Computed values

Calculations on PbCdO2 [P4mm] (same cell size and shape as MgPbO2) with PBE0@PBE yield a theoretical E_gap of 2.0 eV.